DFT results

Within PBEsol on HSE06 geometries, Ru incorporated on the Sn sublattice in rutile SnO$_2$ (charge 0, spin 1, about D2h symmetry, nucleus: Ru with 6 O at 1.98 to 2.01 Å, part of the defect and with the most spin) (remark: not checked against measurements) is found to have a quadrupole coupling eQVzz/h of ¹⁰¹Ru of 156 MHz.